First-principles data

reduced-density amorphous InGaZnO4 (ρ = 5.24 g cm⁻³), O atom (neighbours Zn at 1.91 Å (which has 4 O), Zn at 1.97 Å (4 O), In at 2.11 Å (6 O)), defect-free, quenched sample 3, 1 eV broadening, energy scale calibrated to ZnO's measured peak by r2SCAN with half a core hole (remark: such values missed their lab check; a learned potential made the glass) → photon energy at which the O K-edge absorption cross section first reaches 0.25 Mb 531.47 eV, center of mass of the O K-edge XAS spectrum between 528 and 548 eV 538.61 eV, energy of the 1st of 4 peaks in the oxygen K-edge X-ray absorption spectrum 533.6 eV, energy position of oxygen K-edge XANES peak 2 of 4 538.4 eV, energy of the 3rd of 4 absorption maxima at the oxygen K edge 540.8 eV, location of the 4th of 4 maxima in the O K-edge absorption cross-section 546.8 eV